Computed values

BeHgSe2 [#122], europium-on-mercury substitution (Eu_Hg) by r²SCAN with HSE06 band edges => number of unpaired electrons per defect of charge +1 6, number of unpaired electrons per defect of charge 0 7
Ti3Bi6TeO18 [#1], tellurium vacancy (V_Te) by r²SCAN with HSE06 band edges => number of unpaired electrons per defect of charge +4 0.00, number of unpaired electrons per defect of charge -1 1, number of unpaired electrons per defect of charge -2 2, number of unpaired electrons per defect of charge -6 0.00